## cubic RuAl (Pm-3m, No. 221), vacancy-mediated migration of Ni, Al sublattice, paired with V_Al, rich limits at the elemental references or the onset of spontaneous vacancy formation, other compounds not considered
r²SCAN results
remark: this method missed its lab check; a lower, disordered structure isn't counted; an upper bound; the vacancy wasn't relaxed in its final electronic state; diffusion in real samples may be far faster
activation energy of diffusion with equilibrium vacancies, Ru-rich: 5.62 eV
activation energy of diffusion with equilibrium vacancies, Al-rich: 7.05 eV

## TiN in amorphous form, quenched from the melt
r2SCAN on PBEsol geometries results
remark: one sample is partly crystalline; a learned potential made the glass
approximate fractional Ti character of the projected DOS at εF: 91 %
approximate fractional N character of the projected DOS at εF: 9 %

## diamond cubic Si, N–vacancy pair (V(Si)–N(Si)), charge 0, spin 1/2, about Cs symmetry, nucleus: Si with 3 Si at 2.36 to 2.48 Å, 3.65 Å from the atom with the most spin, mean of 2 alike
DD-PBE0 on HSE06 geometries results
remark: the isotropic part lacks core polarization
isotropic ²⁹Si hyperfine parameter A_iso: -40.5 MHz
silicon-29 dipolar hyperfine coupling constant (A∥ − A_iso)/2: -2.51 MHz

## amorphous oxide of In and Ga in the atomic ratio 2:1, In atom (with a share of the trapped electrons; neighbours O at 2.08, 2.13, 2.19, 2.29 and 2.42 Å; nearest metal In at 3.03 Å; 2.13 Å from the defect) at an O vacancy (charge 0; the missing O was bonded to 4 In; nearest metals In at 1.9 Å, In at 2.1 Å, In at 2.2 Å, In at 2.6 Å and In at 3.6 Å)
r²SCAN results
remark: a learned potential made the glass; it may ionize in a larger cell
increase in s-electron count within the atomic sphere relative to the same atom without the defect: 0.06

## O vacancy near the interface of monoclinic ZrO2(001) on amorphous SiO2, 5.9 Å into monoclinic ZrO2 from interface 1, site bonded to 3 Zr
HSE results
remark: one site in one model; one charge is only metastable; this method missed its lab check
optical charge-transition level (-1 → -2) above EV of m-ZrO2: 5.74 eV
Franck-Condon shift in the final state of the -1 → -2 charge transition: 0.48 eV
optical charge-transition level (-2 → -1) above EV of m-ZrO2: 4.63 eV
Franck-Condon shift in the final state of the -2 → -1 charge transition: 0.63 eV
mass-weighted distortion ΔQ (-1/-2): 2.2 amu^½ Å

## InGaZnO4 (amorphous, quench rate = 3 K/ps), In atom (bonded to 5 O; 3.03 Å from the defect) at interstitial H (charge +1; as a hydroxyl; nearest metals Ga at 2.3 Å, Ga at 2.7 Å, In at 2.8 Å, Zn at 2.9 Å and In at 3.0 Å)
r²SCAN results
remark: such values missed their lab check, which had only other elements; a learned potential made the glass; includes a lasting rearrangement of the glass
C_Q (e²qQ/h) of ¹¹⁵In: 130 MHz
electric field gradient asymmetry parameter: 0.75

## one H2S molecule on a substrate-free single-layer h-BN nanosheet with a triangular N-centered tetravacancy lined by 6 O atoms in place of the original rim atoms
transition-state theory on HSE06-D3(BJ) on r2SCAN+rVV10 geometries results
remark: not checked against measurements; rough, by a factor of ten or more; no tunnelling
log10 of the permeation rate per pore in s⁻¹ from the gas at 1 bar and 25 °C: -36.4
log10 of the permeation rate per pore in s⁻¹ from the gas at 1 bar and 400 °C: -13.8

## methylated amorphous SiO2 with 2.8 Si-CH3/nm² and 1.4 OH/nm² (model of SiOCH), reaction O-H* + Ru(tmm)(CO)3 → O-Ru(CO)3(tmm·H)* (Ru(tmm)(CO)3 = tricarbonyl(trimethylenemethane)ruthenium) at a full inhibitor layer of (dimethylamino)trimethylsilane (bound by SiMe3(NMe2) + H* → SiC3H9* + C2H7N; 0.7 per nm²), slab cell with a surface area of 1.45 nm²
HSE06-D3(BJ)//r2SCAN+rVV10 results
remark: not checked against measurements; one patch of a glass that a learned potential made; the slab may have a lower form
ΔE‡ relative to the separated reactants: 1.36 eV
Ea from the adsorbed state: 1.98 eV
inhibitor-induced shift in transition-state energy (inhibited minus uninhibited surface, each at its best site): 0.92 eV
adsorbed-product state energy with respect to the isolated reactants: 0.35 eV

## amorphous In-Ga-Zn oxide (In:Ga:Zn = 10:1:1), O atom (bonded to 3 In and 1 Zn; 3.13 Å from the defect) at interstitial H (charge +1; as a hydroxyl; nearest metals In at 2.6 Å, In at 2.6 Å, In at 3.0 Å, In at 3.1 Å and In at 3.2 Å)
r²SCAN results
remark: such values missed their lab check; a learned potential made the glass; includes a lasting rearrangement of the glass
¹⁷O quadrupolar coupling constant C_Q: 2.21 MHz
electric field gradient asymmetry parameter: 0.36

## peroxide center from intrinsic hole trapping in amorphous Ga2O3 (q = +2), on atoms up to a few Å from an O site at the VB top, whose original bonds to Ga measured 1.78, 1.92 and 1.94 Å, Fermi level at the CB bottom, compared with the defect-free film
HSE results
remark: a learned potential made the glass; not checked against measurements, and a related check on crystals missed; one site in one model
formation energy in charge state +2: 4.47 eV

## φ-AgIn2, (110) surface orientation, in-plane transport direction orthogonal to [1-11], no grain boundaries, purely diffuse surface scattering
r2SCAN + a Boltzmann size-effect model results
remark: not checked against measurements; its bulk resistivity comes from a calculation that missed its lab check
square-wire resistivity at 295 K and 5 nm linewidth: 33.5 μΩ cm
square-wire resistivity at 295 K and 10 nm linewidth: 23.1 μΩ cm
square-wire resistivity at 295 K and 20 nm linewidth: 17.9 μΩ cm

## cubic Mo (Im-3m, No. 229), free-standing (111) slab, 0.46 nm thick,, 5-monolayer film, J ∥ [1-21], 300 K
PBEsol on rescaled r2SCAN geometries results
remark: not checked against measurements; very sensitive to the Fermi level
Sharvin conductance per unit width: 1.73 G₀/nm
Sharvin conductance per unit area: 0.296 ×10¹⁵ S/m²
ballistic conductance per area normalized to the bulk value: 0.231
conductivity normalised by its bulk value at the same constant τ: 0.0861

## m-HfO2, Ru substitutional on Hf, charge +2, spin 1, about C1 symmetry, nucleus: O with 1 Ru at 2.11 Å, 3 Hf at 2.21 to 2.29 Å and 2 O at 2.38 to 2.39 Å, 2.11 Å from the atom with the most spin
r2SCAN on HSE06 geometries results
remark: in a test radical the isotropic part was over 25% off the all-electron value
¹⁷O A_iso: 1.55 MHz
uniaxial hyperfine constant b of the oxygen-17 nucleus (A∥ = a + 2b): 4.09 MHz

## adsorbed Ni atom (Ni_ad) on free-standing monolayer 1T-PtS2
r2SCAN+rVV10 results
most stable charge state for EF at midgap: 0.00 e

## clean tungsten (110) versus OH-terminated amorphous SiO2 (4.1 OH/nm²), initial uptake of trichloro(cyclopentadienyl)hafnium after the inhibitor bis(dimethylamino)dimethylsilane (100 Pa; a layer with a one-molecule gap in each cell wherever it stays), precursor pressure of 10 Pa
transition-state theory on r2SCAN+rVV10 (no better than guessing on published processes) results
remark: this method missed its lab check on sticking probabilities; first steps on ideal surfaces, not a film's selectivity; one patch of a glass that a learned potential made; the slab has a lower form; this approach missed its lab check on selectivity; uptake on SiO2 may be too high; uptake on W(110) may be too high
log10 of the relative uptake rate on W(110) versus SiO2 at 150 °C: 5.3
log10 of the relative uptake rate on W(110) versus SiO2 at 250 °C: 5.3
log10 of the relative uptake rate on W(110) versus SiO2 at 350 °C: 5.3

## bare W(110), C atom (bonded to H and 2 C, and to W of the surface; C-C 1.43 to 1.46 Å, C-surface W 2.52 Å; one of 3 alike) of intact adsorbed benzene, coverage 0.88 per nm²
RPBE ΔSCF on r2SCAN+rVV10 geometries results
remark: not checked against measurements
core-level C 1s binding-energy shift (relative to C bonded to H and 2 C in gaseous C6H6, after adding the adsorbate-free surface's work function): -1.03 eV